DFT results

According to LAK on r2SCAN geometries, an O atom (bonded to 1 Ga and 3 Zn; to 1 Ga and 2 Zn without the defect; 3.19 Å from the defect) at an O vacancy holding one H (charge +1; as H on metal; the missing O was bonded to 1 In and 2 Zn; nearest metals Zn at 1.8 Å, In at 2.2 Å, Zn at 2.3 Å, In at 2.8 Å and Ga at 3.1 Å) in amorphous InGaZnO₄ quenched at 270 K/ps (remark: such values missed their lab check; a learned potential made the glass; includes a lasting rearrangement of the glass) has a ¹⁷O C_Q of -3.68 MHz.